DFT results

We ran rev-vdW-DF2 on an ordered monolayer of the carboxylic acid C11H5F17O2 (R-COOH → RCOO* + ½ H2, R = 1H,1H,2H,2H-perfluorodecyl) on bare Cu(100) (2.63 molecules per nm², 1 per cell) (remark: this kind of calculation missed its lab check; such changes were mostly too negative) and found that its overlayer-induced change in work function ΔW is 0.48 eV.